Compound  Symmetry  Functional  Efficiency of a flat lens's zone at 365 nm [%]
triclinic Ca$_{16}$Zr$_{9}$Ta$_{7}$O$_{41}$N$_{7}$  P1  Meep, on r²SCAN with the gap of HSE06  79.6